- ordered Hf0.5Ti0.5Nb2O4N2 (P21): HSE06 enthalpy of formation -2.35 eV/atom